Task: estimate the BEEF-vdW against the same mixture relaxed again result for ZrVN [P4/nmm] (compare: mixture).
Answer: formation energy from competing phases (BEEF-vdW) -35 meV atom⁻¹

Q: What does BEEF-vdW against the same mixture relaxed again give for half-Heusler CoVSb (compare: mixture)?
A: The formation energy from competing phases (BEEF-vdW) is 68 meV atom⁻¹.